Simulation summary

At the r2SCAN+rVV10 level, Rb3MnNp2Te6 (space group No. 12) shows a states at the Fermi level per eV per atom of its element (Mn 3d) of 0.071, a states at the Fermi level per eV per atom of its element (Np 6d) of 0.054, a states at the Fermi level per eV per atom of its element (Np 5f) of 0.56, a states at the Fermi level per eV per atom of its element (Te 5s) of 0.003 and a states at the Fermi level per eV per atom of its element (Te 5p) of 0.22.